{"compound": "SrPtIn2", "space_group": "Cmcm", "system": "r2SCAN structure, axes a < c < b", "method": "r²SCAN", "product ρλ of resistivity and mean free path (constant mean free path, along a) [×10⁻¹⁶ Ω m²]": 19.1, "product ρλ of resistivity and mean free path (constant mean free path, along b) [×10⁻¹⁶ Ω m²]": 26.8, "product ρλ of resistivity and mean free path (constant mean free path, along c) [×10⁻¹⁶ Ω m²]": 14.2, "product ρλ of resistivity and mean free path (constant mean free path, from the conductivity's mean over directions) [×10⁻¹⁶ Ω m²]": 18.7}
{"compound": "antipolar orthorhombic (Pbca) HfO2 with La on 6.25% of the cation sites and compensating vacancies on 1.56% of the O sites", "system": "stress-free, one quasi-random Hf30La2O63 cell", "method": "r²SCAN+rVV10", "volume per cation site [Å³]": 33.56}
{"compound": "(111)-stacked superlattice of perovskite-structured SrTiO3 and SrZrO3", "system": "space group P-1, 3 then 1 cation planes repeated, stress-free, pseudocubic axes c ≥ b ≥ a", "method": "LDA", "remark": "not checked against measurements", "lattice constant a [Å]": 3.888, "lattice constant b [Å]": 3.892, "lattice constant c [Å]": 3.940, "volume per formula unit [Å³]": 59.63, "mean bond angle at the anions that join octahedra [degrees]": 166.1, "largest deviation of a cell angle from 90° [degrees]": 0.3}
{"compound": "Ta(110) with one top-layer Ta atom replaced by Sb", "method": "r²SCAN+rVV10 on rescaled rev-vdW-DF2 geometries", "remark": "the same calculation in rev-vdW-DF2 missed its lab check on pure metals", "substitution energy (Sb taken from gaseous SbH3 minus 3/2 H2, Ta returned to solid Ta) [eV]": -3.45, "segregation energy (from the like site 4.6 Å deep, negative if this site is favored) [eV]": -1.60}
{"compound": "oxygen vacancy in amorphous Ga2O3", "system": "structure 8, 180 atoms per cell, EF = EC, μ = ½E(O2)", "method": "DD-PBE0", "remark": "a learned potential made the glass; not checked against measurements", "formation energy at the most stable site (charge +2) [eV]": 5.45, "formation energy at the most stable site (charge 0) [eV]": 3.01}
{"compound": "clean Si(100)-p(2×2) with buckled dimers", "system": "reacted W(CO)6 (split into C5O5W (on Si) and CO (on Si)), adsorption density 0.85 nm⁻²", "method": "r²SCAN on r²SCAN+rVV10 geometries", "remark": "other products may be lower", "shift of the vacuum level by the adsorbate (relative to the adsorbate-free surface) [eV]": -0.01}
{"compound": "the reaction SiCl* → Cl* + Si* on Si-terminated tetragonal MoSi2(112) precovered with 4.8 Si per nm²", "system": "1.24 nm² cell", "method": "optB88-vdW//rev-vdW-DF2", "remark": "the same calculation in rev-vdW-DF2 missed its lab check on clean surfaces' barriers; an adsorbed state may be short-lived; the barrier may be far too high, as the path may not begin at the reactant's lowest pose; the surface itself rearranges; a lower path, on which other bonds change too, may exist", "reverse activation barrier from the separately adsorbed products [eV]": 1.06}
{"compound": "reaction Rh(SiH3)(CO)3(g) + e⁻ → Rh(SiH3)(CO)2(g) + CO⁺(g) + 2e⁻", "method": "ωB97M-V//ωB97X-D3(BJ)", "remark": "not checked against measurements", "thermochemical threshold energy at 0 K [eV]": 15.47}
{"compound": "elementary step SiF2I2* → SiF2I* + I* on the Si-terminated (011) surface of PtSi (axes b < a < c)", "method": "harmonic transition-state theory on RPBE//rev-vdW-DF2", "remark": "the barrier may be too low, as DFT didn't follow the whole path; the reactant is unbound in this method, so this means little", "log10 of the forward rate constant in s⁻¹ (200 °C)": 10.4, "log10 of the forward rate constant in s⁻¹ (300 °C)": 10.9, "log10 of the forward rate constant in s⁻¹ (400 °C)": 11.3}
{"compound": "fcc-Rh(111)/bcc-Mo(110)/fcc-Rh(111) double interface enclosing 4 atomic planes of Mo", "system": "bottom/middle/top, surface cell ratio 6:5:6, ε_max = 3%, in-plane rotation of close-packed rows between adjacent crystals 19° (lower interface), 19° (upper interface), twin-related leads", "method": "r²SCAN", "remark": "an idealized interface; a lower structure may exist", "interlayer spacing (between the Mo and the upper Rh) [Å]": 2.24, "shortest Mo-Rh distance (between the Mo and the upper Rh) [Å]": 2.42}
{"compound": "HBr on an otherwise clean Al(111) surface", "system": "adsorbed as the whole molecule, 0.91 per square nanometre", "method": "r²SCAN+rVV10", "remark": "at best metastable, as a reacted form is lower in r2SCAN+rVV10", "deformation energy of the surface [eV]": -0.01, "deformation energy of the adsorbate [eV]": 0.02, "interaction energy of the deformed adsorbate and surface [eV]": -0.24, "nonlocal dispersion term of the adsorption energy [eV]": -0.10, "zero-point energy change on adsorption [eV]": -0.01, "highest harmonic wavenumber of the adsorbate [cm-1]": 2164}
{"compound": "m-HfO2 (001) slab in vacuum (P21/c, 8 cation layers)", "system": "2 × (O → 2 F) per face per cell, cell area 26 Å²", "method": "r²SCAN+rVV10", "remark": "not checked against measurements", "surface stress along the cell's 5.09 Å edge (positive if tensile) [N/m]": -0.77, "surface stress perpendicular to the cell's 5.09 Å edge (positive if tensile) [N/m]": -0.30, "magnitude of the shear surface stress along the cell's 5.09 Å edge [N/m]": 1.40}
{"compound": "interstitial H in amorphous In-Zn-O with an In/Zn atomic ratio of 2/1", "system": "defect charge 0, Zn–H bond of 1.72 Å, H to nearest O 2.31 Å", "method": "r²SCAN", "remark": "a learned potential made the glass", "Bader charge of H [e]": -0.11}
{"compound": "Σ67 (337)[1-10] symmetric tilt grain boundary in rock-salt HfN", "method": "r²SCAN", "remark": "not checked against measurements; may depend on the cell's size", "work of separation [J/m²]": 2.80}
{"compound": "amorphous indium gallium oxide with an atomic In:Ga ratio of 2:1", "system": "O atom (bonded to 3 In and 1 Ga; 3.91 Å from the defect) at interstitial H (charge -1; as H on metal; nearest metals In at 1.8 Å, In at 2.2 Å, In at 2.5 Å, In at 3.0 Å and In at 3.2 Å)", "method": "HSE06 on r²SCAN geometries", "remark": "such values missed their lab check; a learned potential made the glass; usually not the lowest form at this charge; includes a lasting rearrangement of the glass", "quadrupole coupling C_Q of ¹⁷O [MHz]": 3.23}
{"compound": "substitution of C3H3N2⁻ for H2O in aqueous [Cr(H2O)6]³⁺ to form [Cr(C3H4N2)(OH)(H2O)4]²⁺", "system": "ligand, in any protonation state: imidazole", "method": "ωB97M-V/SMD//B3LYP-D4 with no outer waters", "remark": "this method missed its lab check; the method's mean absolute error on like measurements is 8.1 log units", "log10 of the binding constant at 25 °C": 27.8, "standard Gibbs energy of reaction at 25 °C [kJ/mol]": -158.4}